Q: What does r²SCAN give for orthorhombic Cr3Cs2H12K in Pmna?
A: The formation energy per atom is -0.15 eV atom⁻¹.

Q: What does HSE06 give for monoclinic BrI2Sc2 in C2/m?
A: The calculated direct band gap is 1.04 eV and the calculated band gap in the presence of spin-orbit coupling is 0.83 eV.

Task: estimate the r2SCAN+U+rVV10 result for monoclinic Co2HfO6Sn in Pc.
Answer: formation energy per atom -2.19 eV atom⁻¹

Q: What does r²SCAN give for orthorhombic BHf2 in Pnma?
A: The magnetization M is 0.00 μB/atom.

Q: What does r²SCAN give for hexagonal CrFe3Sc2 in P6_3/mmc?
A: The formation energy per atom is -0.04 eV atom⁻¹.

Task: estimate the r²SCAN result for orthorhombic BaCoN in Cmcm.
Answer: rigidity modulus 26 GPa and modulus of elasticity 68 GPa

Task: estimate the r2SCAN+U result for orthorhombic iron(III) fluoride in Pmmn.
Answer: rigidity modulus 30 GPa and modulus of elasticity 75 GPa

Q: What does HSE06 give for orthorhombic InO3V in Pnma?
A: The HSE06 mean altermagnetic band splitting is 0.009 eV.

Q: What does r²SCAN give for tetragonal MnO4Ru in I4_1md?
A: The rigidity modulus is 117 GPa and the modulus of elasticity is 305 GPa.

Task: estimate the r2SCAN+U+rVV10 result for K4Mg2OsTaO6F6 in I4/mmm.
Answer: volume 12.4 Å³/atom

Q: What does r²SCAN give for Ba3Zn3Sc2S9 in C2/c (no spin)?
A: The density is 4.04 g/cm^3 and the crystal binding energy relative to isolated atoms is 4.47 eV atom⁻¹.

Task: estimate the r2SCAN+U result for CuTiO3 in P-1.
Answer: formation energy per atom -2.26 eV atom⁻¹

Task: estimate the r²SCAN result for Fe5Ga2Si in I4/mmm.
Answer: density 7.58 g/cm^3, ΔE vs. competing phases 46 meV per atom, crystal binding energy relative to isolated atoms 4.33 eV atom⁻¹ and DOS at the Fermi level 0.54 per eV per atom

Q: What does r²SCAN give for V2AuGe in C2/c?
A: The site magnetic moment (max.) is 2.02 Bohr magnetons, the saturation magnetisation μ_0M_s is 0.00 T and the magnitude of the spin polarisation of the Fermi-level density of states is 0.00 %.

Q: What does HSE06 give for orthorhombic Ga2SiTa2Zr3 in Cmcm?
A: The calculated band gap Eg is 0.00 eV.

Task: estimate the r²SCAN result for orthorhombic IrO5Sr2 in Pna2_1.
Answer: rigidity modulus 51 GPa and modulus of elasticity 131 GPa

Q: What does r²SCAN give for the (310) facet of tetragonal iron mononitride in P4_2/mnm?
A: The surface energy σ is 1.69 J/m^2.

Q: What does r²SCAN give for triclinic Mn2S4V in P-1?
A: The site magnetic moment (max.) is 4.19 Bohr magnetons, the saturation magnetisation μ_0M_s is 0.00 T and the E(lowest non-FM order) − E(FM) is -71 meV per magnetic atom.

Q: What does r²SCAN give for pyrochlore Lu2O7V2?
A: The density is 7.72 g/cm^3, the ΔE vs. competing phases is 45 meV per atom, the crystal binding energy relative to isolated atoms is 6.66 eV atom⁻¹ and the DOS at the Fermi level is 0.05 per eV per atom.

Q: What does r²SCAN give for tetragonal CoLaMnSi2 in P4/nmm?
A: The site magnetic moment (max.) is 3.60 Bohr magnetons, the saturation magnetisation μ_0M_s is 0.00 T, the magnitude of the spin polarisation of the Fermi-level density of states is 0.00 % and the E(lowest non-FM order) − E(FM) is -122 meV per magnetic atom.

Q: What does an optimally tuned hybrid give for monoclinic potassium cyanide in C2/m?
A: The calculated band gap Eg is 6.04 eV.

Task: estimate the r2SCAN with spin-orbit coupling in second variation result for orthorhombic dicobalt boride in Fddd.
Answer: orbital moment mL of the most magnetic atom calculated with r²SCAN 0.046 Bohr magnetons

Task: estimate the r²SCAN result for the (20-21) facet of hexagonal Os3Si2TaZr3 in P-62m.
Answer: surface energy σ 2.44 J/m^2

Q: What does r2SCAN, harmonic give for hexagonal C3Nb2Ta in P6_3/mmc?
A: The minimum optical phonon frequency at q = 0 (r2SCAN, imaginary given as negative) is 44 cm^-1, the highest q = 0 phonon frequency from the analytic part of the r2SCAN dynamical matrix is 694 cm^-1, the lowest wavenumber of the cell-doubling phonons calculated with r2SCAN (negative if imaginary) is 25 cm^-1, the largest imaginary phonon frequency (r2SCAN, given as negative, 0 if none) is 0 cm^-1, the highest phonon frequency calculated with r2SCAN is 694 cm^-1 and the first moment of the normalized r2SCAN phonon density of states is 382 cm^-1.